DFT results

Calculations on the reaction Ru(Me-amd)2(CO)2* → Ru(Me-amd)2(CO)* + CO* on Ru(0001) precovered with 4.4 C2H5 per nm² (1.59 nm² cell, Me-amd: N,N'-dimethylacetamidinate) with rev-vdW-DF2 (remark: this method missed its lab check on clean surfaces' barriers; the layer rearranges into a higher form than its reference, and a lower one may exist; the barrier may be too high, as the path starts above the reactants' lowest state; the search may have missed a lower arrangement of the layer) yield an activation energy (Ea) relative to the adsorbed reactant state of 0.63 eV.